DFT results

| Formula | Symmetry | Theory | Remark | Energy of mixing from In5GaPSb5 and In5GaPAs5 in the Cm structure [meV/atom] |
|---|---|---|---|---|
| In<sub>5</sub>GaPSb<sub>4</sub>As | Cm, no. 8 | revPBE | doubtful: it includes the strain energy of another functional's geometry | 5.767 |